β-Si3N4 [P63/m], S on N's site, 2c (on the threefold axis) N site, charge -1 by r²SCAN → d<sub>NN</sub>(S–Si) 2.03 Å, radial force constant of the shortest S–Si pair 17.1 eV/Å², 2nd shortest S-Si interatomic distance around S 2.05 Å, k<sub>stretch</sub>(S–Si) for the 2nd closest Si atom to S 16.0 eV/Å², distance between S and its 3rd closest Si neighbor 3.08 Å, k<sub>stretch</sub>(S–Si) for the 3rd nearest Si 0.9 eV/Å²